SrP4O11 [P2] by r²SCAN => ΔHf -2.40 eV per atom
NbBa2TlO6 [#225] by HSE06 => ΔHf -2.40 eV per atom